Simulation summary

## Hf2Ta6SiGe3 [C2]
GGA-PBEsol results
cell volume per atom: 16.8 A^3/atom

## Fe-Pt-Pd-Ni compound Fe₆Pt₂PdNi [P4mm]
r²SCAN results
cell volume per atom: 13.0 A^3/atom

## Al₅NP₄ [I4̄]
r²SCAN results
cell volume per atom: 17.9 A^3/atom

## cubic double perovskite strontium chromium rhenium oxide
MACE-MPA-0 (machine-learned potential) results
cell volume per atom: 12.4 A^3/atom

## Ti-Pt-Pd compound Ti₅Pt₄Pd [P4/mmm]
PET-OMat-S (machine-learned potential) results
cell volume per atom: 15.5 A^3/atom

## Ni-Cu-Al compound Ni₂CuAl₅ [P2]
r²SCAN results
cell volume per atom: 13.1 A^3/atom

## ordered InP₀.₅Sb₀.₅ [P3̄m1]
r²SCAN+D3(BJ) results
cell volume per atom: 23.9 A^3/atom

## Ta-Nb-Mn-In compound Ta₅Nb₃Mn₄In₄ [I4mm]
GGA-PBEsol results
cell volume per atom: 16.6 A^3/atom

## La-Rh-Ga compound LaRhGa [P6₃/mmc]
r²SCAN results
cell volume per atom: 22.3 A^3/atom

## Be₂Ge₂P₃Sb [C2]
r²SCAN-L results
cell volume per atom: 19.3 A^3/atom

## magnesium tin arsenide MgSn₂As₂ [R3̄m]
MACE-MPA-0 (machine-learned potential) results
cell volume per atom: 24.6 A^3/atom

## Mg-Zr compound Mg₄Zr₅ [I4/mmm]
EAM (force field) results
cell volume per atom: 21.8 A^3/atom